Simulation summary

Formula & Space group & Theory & Result \\
\hline
Ti2Rh2ZnCu & C2/m & PET-OMat-S (machine-learned potential) & B0 154 GPa \\
Cd4HgO5 & I4/m & r²SCAN & a 7.543 Å; c-axis lattice parameter 4.730 Å; D_calc 9.011 g cm⁻³; mean nearest-neighbour distance 2.336 Å; smallest interatomic separation 2.329 Å \\